DFT results

Mg2ZnCdS4 (space group Cm) was studied in PET-OMat-S (machine-learned potential), where its bulk modulus B_0 equals 57 GPa. A neutral Se vacancy in a sheet of ZrSeTe (36-atom cell) was studied in hybrid DFT (HSE06) (remark: doubtful), where its workfunction equals 4.75 eV.